Calculated properties

Compound & System & Theory & Remark & Result \\
\hline
CHCC(CH)CHC adsorbed on Ru(10-15) & - & rev-vdW-DF2 & this method missed its lab check & ΔE_form (ref. CH4(g) and H2(g)) 5.77 eV \\
NH2NH on Mo(110) with preadsorbed ethylbenzene (1.7 molecules/nm²) & 1.75 nm² cell, PhEt: ethylbenzene & RPBE//rev-vdW-DF2 & the same calculation in rev-vdW-DF2 missed its lab check on clean surfaces; the search may have missed a lower arrangement of the layer & ΔE_form (ref. NH3(g) and H2(g)) 0.99 eV \\
F_O in a-InGaZnO4 & at an O site originally bonded to Ga at 1.83 Å, Ga at 1.85 Å, Zn at 1.96 Å, Fermi level at the conduction band minimum, against ½F2 and ½O2 & HSE06 & a learned potential made the glass; not checked against measurements; one site in one model; the ion has left its site, so it's more like an interstitial near a neutral vacancy & E_form, charge state -1 0.95 eV \\